Compound & Case & Functional & Remark & Result \\
\hline
Sr-substituted ZnO (P63mc, Zn-site dopant fraction 6.25%, dopant concentration 2.6×10²¹ cm⁻³) & periodically repeated neutral dopants, lattice constants fixed at the undoped r2SCAN values, no SOC & LAK on r2SCAN geometries & not checked against measurements & band velocity relative to the undoped band's (corrected for the array's band folding, conduction band, at the level that one electron per dopant would reach) 1.02; spectral weight kept by the unfolded band (conduction band, at the level that one electron per dopant would reach) 88 %; share of the band on Sr (conduction band, at the level that one electron per dopant would reach) 1.2 %; share of the band on the replaced atom before doping (conduction band, at the level that one electron per dopant would reach) 2.7 % \\
rutile TiO$_2$ with 1 Ti replaced by Al and 1 by Sb in a supercell of 16 formula units & lowest arrangement found, stress-free, space group Fmm2 & r2SCAN+rVV10 & not checked against measurements & largest displacement of O from its ideal site 0.06 Å \\
bare Ru(0001) slab & reaction tBuCOOH → O2CtBu* + H* (by O-H scission; tBuCOOH = pivalic acid), A = 1.01 nm², P = 10 Pa & transition-state theory on rev-vdW-DF2//r2SCAN+rVV10 & this method missed its lab check on sticking probabilities; assumes that the H is carried off & log10 of the net rate per site in s⁻¹, ignoring competing reactions (150 °C) 4.4; log10 of the net rate per site in s⁻¹, ignoring competing reactions (250 °C) 4.4; log10 of the net rate per site in s⁻¹, ignoring competing reactions (350 °C) 4.3; log10 of the net rate per site in s⁻¹, ignoring competing reactions (450 °C) 4.2 \\
cubic indium(III) oxide & O interstitial adjacent to an O interstitial (O$_{i}$–O$_{i}$), ground-state structure at each charge state q & HSE06 & the pair may not be bound; not checked against measurements & lowest principal value of the elastic dipole (positive if it expands the crystal) (charge +2, Fermi level at the valence band top) 14.8 eV; middle principal value of the elastic dipole (positive if it expands the crystal) (charge +2, Fermi level at the valence band top) 17.5 eV; highest principal value of the elastic dipole (positive if it expands the crystal) (charge +2, Fermi level at the valence band top) 26.1 eV \\